{"formula": "CaSnN₂", "sg": "I4̄2d, no. 122", "case": "neutral Sn self-interstitial, 32 atoms per supercell, pure elements as reference", "xc": "DFT-LDA", "remark": "doubtful: it includes the strain energy of another functional's geometry", "energy of formation [eV]": 4.8}
{"formula": "Ba₅TaN₄F₂", "sg": "Amm2, no. 38", "case": "neutral Ba vacancy defect (4-fold site), 36 atoms per supercell, pure elements as reference", "xc": "HSE06 hybrid DFT", "remark": "doubtful: it includes the strain energy of another functional's geometry", "energy of formation [eV]": 0.5}
{"formula": "Sc₃AuO", "sg": "I4/mcm, no. 140", "case": "neutral Au vacancy defect, 30 atoms per supercell, pure elements as reference", "xc": "MACE-MPA-0 (machine-learned potential)", "energy of formation [eV]": 3.5}
{"formula": "WMo₃Ru₁₂", "sg": "P6̄m2, no. 187", "case": "neutral Ru vacancy defect (next to 3 Mo, 8 Ru and 1 W), 48 atoms per supercell, pure elements as reference", "xc": "DFT (PBEsol)", "energy of formation [eV]": 3.0}
{"formula": "Ta₂W₃C₅", "sg": "P6̄m2, no. 187", "case": "neutral W-on-Ta antisite defect, 40 atoms per supercell, pure elements as reference", "xc": "PET-OMAD-S (machine-learned potential)", "energy of formation [eV]": -0.1}
{"formula": "InGa₂Al₅N₈", "sg": "C222, no. 21", "case": "neutral H interstitial, 32 atoms per supercell, pure elements as reference", "xc": "N12", "energy of formation [eV]": 2.6}
{"formula": "Ga₂Al₅P₇", "sg": "Imm2, no. 44", "case": "neutral Al vacancy defect (site 3 of 3), 28 atoms per supercell, pure elements as reference", "xc": "MACE-MPA-0+D3(BJ) (machine-learned potential)", "energy of formation [eV]": 3.9}
{"formula": "Ag12Zn3Ga", "sg": "P4/mmm", "case": "neutral Zn vacancy (site 2 of 2), 32-atom cell, from the pure elements", "xc": "HSE06 hybrid DFT", "remark": "doubtful: it includes the strain energy of another functional's geometry", "energy of formation [eV]": 0.7}
{"formula": "CsSrF3", "sg": "R-3c", "case": "neutral Li interstitial, 30-atom cell, from the pure elements", "xc": "HSE06 hybrid DFT", "remark": "doubtful: it includes the strain energy of another functional's geometry", "energy of formation [eV]": 1.8}
{"formula": "Ca2Rh4InSb3", "sg": "P-4m2", "case": "neutral Sb vacancy (5-fold site), 30-atom cell, from the pure elements", "xc": "HSE06 hybrid DFT", "remark": "doubtful: it includes the strain energy of another functional's geometry", "energy of formation [eV]": 3.7}
{"formula": "Hf3ZrN", "sg": "Pm-3m", "case": "neutral Zr-on-Hf antisite, 35-atom cell, from the pure elements", "xc": "r2SCAN meta-GGA", "energy of formation [eV]": -0.1}
{"formula": "Cs₂PdI₂Cl₄", "sg": "I4/mmm, no. 139", "case": "neutral Cs vacancy defect, 36 atoms per supercell, pure elements as reference", "xc": "mBEEF", "remark": "doubtful: it includes the strain energy of another functional's geometry", "energy of formation [eV]": 5.0}
{"formula": "Ca₂Ag₅Zn₂", "sg": "P4/mmm, no. 123", "case": "neutral Ca self-interstitial, 36 atoms per supercell, pure elements as reference", "xc": "WC", "remark": "doubtful: it includes the strain energy of another functional's geometry", "energy of formation [eV]": 1.2}
{"formula": "Ba₃Sr₂Al₅Sn", "sg": "P6̄m2, no. 187", "case": "neutral Ba-on-Sr antisite defect, 33 atoms per supercell, pure elements as reference", "xc": "DFT (PBEsol)", "energy of formation [eV]": -0.1}
{"formula": "VAu₃", "sg": "I4/mmm, no. 139", "case": "neutral Au-on-vanadium antisite defect, supercell of 32 atoms, under gold-rich conditions", "xc": "DFT (PBEsol)", "energy of formation [eV]": 0.1}
{"formula": "Ba₃Zr₂TaO₉", "sg": "P3̄m1, no. 164", "case": "neutral O vacancy defect (next to 2 Zr), 30 atoms per supercell, pure elements as reference", "xc": "DFT (PBEsol)", "energy of formation [eV]": 6.7}
{"formula": "NaCd₂GaO₄", "sg": "I4̄2m, no. 121", "case": "neutral O vacancy defect, 40 atoms per supercell, pure elements as reference", "xc": "r2SCAN meta-GGA", "energy of formation [eV]": 3.5}
{"formula": "Sn5Ge2Si9", "sg": "P1", "case": "neutral Si vacancy (site 6 of 9), 32-atom cell, from the pure elements", "xc": "r2SCAN meta-GGA", "remark": "doubtful", "energy of formation [eV]": 1.8}
{"formula": "VRuCoSi₃", "sg": "R3m, no. 160", "case": "neutral H interstitial, 24 atoms per supercell, pure elements as reference", "xc": "HSE06 hybrid DFT", "remark": "doubtful: it includes the strain energy of another functional's geometry", "energy of formation [eV]": 0.2}
{"formula": "O₂I", "sg": "P2₁/c, no. 14", "case": "neutral I vacancy defect (4-fold site), supercell of 24 atoms, under oxygen-rich conditions", "xc": "PBEsol+D3(BJ)", "remark": "doubtful: it includes the strain energy of another functional's geometry", "energy of formation [eV]": 1.8}
{"formula": "Cs₂NaLi₃As₂", "sg": "Pm, no. 6", "case": "neutral Li vacancy defect (next to 3 As, 1 Li and 2 Na), 32 atoms per supercell, pure elements as reference", "xc": "DFT (PBEsol)", "energy of formation [eV]": 1.1}
{"formula": "Ga₈PAs₆Sb", "sg": "Pm, no. 6", "case": "neutral As vacancy defect (site 1 of 6), 32 atoms per supercell, pure elements as reference", "xc": "DFT-LDA", "remark": "doubtful: it includes the strain energy of another functional's geometry", "energy of formation [eV]": 2.9}
{"formula": "InAlSb₂", "sg": "P4̄m2, no. 115", "case": "neutral Sb vacancy defect (next to 4 Al), 32 atoms per supercell, pure elements as reference", "xc": "PET-OMat-S (machine-learned potential)", "energy of formation [eV]": 3.3}
{"formula": "InGa₂P₂Sb", "sg": "Cm, no. 8", "case": "neutral P vacancy defect (next to 3 Ga and 1 In), 36 atoms per supercell, pure elements as reference", "xc": "PET-OMAD-S (machine-learned potential)", "energy of formation [eV]": 2.6}